DFT results

Compound  System  Functional  Remark  Sm spin moment [μB]  expt.
rhombohedral samarium  -  PBEsol  4f moments left out  0.00  ordered moment = 0.1 μB (rhombohedral, for Sm)
rock-salt samarium monotelluride  valence configuration includes 4f  HSE06  -  5.93  -